* Si(100)-(2×1):Br with one Br per dimer Si atom, one impact of a neutral 25 eV Ar atom, incident along the normal, on a line that passes 0.93 Å from Br 2.1 Å above the top and 0.70 Å from Si at the top, slab at 0 K, at the moment of the greatest force on the projectile: r2SCAN+rVV10 on r2SCAN geometries (remark: not checked against measurements; one trajectory, not a mean) potential energy change ΔE_pot from the resting slab and far-off projectile 13.03 eV
* bare Pt(111), one impact of a neutral 4 eV Xe atom, incident at 45° from the normal, on a line that passes 1.30 Å from Pt at the top and 0.93 Å from Pt at the top, slab at 0 K, at the moment of the greatest force on the projectile: PBEsol on r2SCAN geometries (remark: not checked against measurements; one trajectory, not a mean) potential energy change ΔE_pot from the resting slab and far-off projectile 1.22 eV